Simulation summary

simple cubic Se, at 4.5 GPa / DFT-r2SCAN (remark: doubtful: it includes the strain energy of another functional's geometry) / H − H(C2/m) 9.80 meV/atom